Simulation summary

* tetragonal CsZr₈W₆₀Bi₈ (P4/mmm), neutral Cs-site vacancy: r2SCAN+rVV10 vacancy formation energy of the least electronegative element 1.93 eV, change in total supercell magnetisation on introducing a vacancy 0.00 μB
* rhombohedral Ti₂CN (R3̄m), neutral Ti-site vacancy: r²SCAN vacancy formation energy of the least electronegative element 5.63 eV, change in total supercell magnetisation on introducing a vacancy 0.00 μB